Independent particles on r2SCAN's bands run on GaIn2P3 (Imm2), gap: name G₀W₀ from r²SCAN gap 1.662 direct_gap 1.662, wavelength: 589 finished: threshold energy hν for an absorption coefficient of 1 per micron = 1.76 eV, static refractive index in the independent-particle approximation = 3.01